interstitial oxygen close to the interface of m-HfO₂(001) with amorphous SiO₂, 0.3 Å into the monoclinic HfO2 from interface 2, bonded to 2 O at charge +2, bonded to 2 Hf + 1 Si at charge -2 by TASK (remark: one site in one model; a metastable level in HSE06; the same calculation in HSE06 missed its lab check) -> transition level above valence band of monoclinic HfO2 (0/-1) 2.08 eV, transition level above valence band of monoclinic HfO2 (-1/-2) 1.53 eV